DFT results

Q: What does harmonic transition-state theory on rev-vdW-DF2 give for the reaction Al(N(CH3)2)Cl2* → AlCl2* + N(CH3)2* on Al-terminated RuAl(100) (remark: this method missed its lab check on barriers)?
A: The log10 of the forward rate constant in s⁻¹ (200 °C) is 0.1, the log10 of the forward rate constant in s⁻¹ (300 °C) is 2.5, the log10 of the forward rate constant in s⁻¹ (400 °C) is 4.2, the log10 of the backward rate constant in s⁻¹ (300 °C, per site at unit coverages) is 11.5 and the log10 of the reaction probability per collision from the gas (300 °C) is 0.0.